Simulation summary

| compound | case | functional | smallest C-Mo-N angle [degrees] | largest C-Mo-N angle [degrees] | EtCp-Mo-N angle [degrees] |
|---|---|---|---|---|---|
| gaseous Mo(EtCp)(CO)2(NO)⁺ | doublet, cation of: dicarbonyl(ethylcyclopentadienyl)(nitrosyl)molybdenum | ωB97X-D3(BJ) | 91 | 93 | 125 |